Compound & Symmetry & Case & Theory & Remark & Result \\
\hline
AuCu3 & P63/mmc & neutral Cu-on-Au antisite, 24-atom cell, Au-rich & DFT (PBEsol) & - & defect formation energy 0.41 eV \\
Fe$_5$CoPtNi$_5$ & Cm & - & DFT (PBEsol) & - & calculated band gap 0.00 eV \\
ordered Cs$_2$S$_{0.5}$Se$_{0.5}$ & R-3m & - & r2SCAN meta-GGA & - & lattice constant a 5.874 Å; lattice constant c 28.80 Å; density 3.720 g/cm³; mean distance to the nearest neighbour 3.561 Å; mean distance from Se to its 8 nearest neighbours 3.632 Å \\
nickel(II) oxide & R-3m & point defect Si$_{O}$, 1 in 32 & PBEsol+DMFT & - & largest lasting moment of a d shell in the paramagnet 1.881 μB; largest instantaneous moment of a d shell 1.911 μB \\
VMn3Se6 & R3 & - & PBEsol+DMFT & not the ground state & largest lasting moment of a d shell in the paramagnet 3.231 μB; largest instantaneous moment of a d shell 3.479 μB \\
Y$_3$TiO$_6$ & R3 & - & DFT (PBEsol) & - & energy of formation -3.38 eV/atom \\
Ba$_2$Pt$_3$ & Cmce & (110) surface, 4.9 Å film & r²SCAN+D3(BJ) & - & surface energy 1.14 J/m2 \\
Tc$_2$P$_3$ & - & (100) slab, about 10 Å thick, with Sb for the outermost P & HSE12 & - & density of states within about 0.2 eV of the Fermi level 0.267 states/eV per atom \\